Compound  Space group  Method  Remark  Formation energy [eV per atom]
Sc3CoIn2  P4/mmm  HSE06  -  -0.58
SrMgAsI  R-3m  r2SCAN+D3(BJ)  -  -1.54
monoclinic Al2GaInP2Sb2  Pm, monoclinic  LAK  -  -0.39
orthorhombic magnesium germanium arsenide (MgGeAs2)  Pna2_1, orthorhombic  vdW-DF-cx  -  -0.23
Pt4Pd3In  I4/mmm  PBEsol  -  -0.22
CdBiP  C2  r²SCAN  -  0.01
rhombohedral MgNaAs  R-3m, rhombohedral  PET-MAD-S 1.6 (machine-learned potential)  -  -0.78
monoclinic NbHfAgO5  C2/c, monoclinic  optB88-vdW  doubtful: it includes the strain energy of another functional's geometry  -2.70
rhombohedral Hg3BeS2Te2  R3m, rhombohedral  PET-OMat-S (machine-learned potential)  -  -0.20
monoclinic La3H2FCl6  Cm, monoclinic  HSE06+D3(BJ)  -  -2.49
rhombohedral Zn3Cd2Se2Te3  R3m, rhombohedral  PET-MAD-S 1.6 (machine-learned potential)  -  -0.65
tetragonal Cu2AuSiS4  I-42m, tetragonal  TM  doubtful: it includes the strain energy of another functional's geometry  -0.28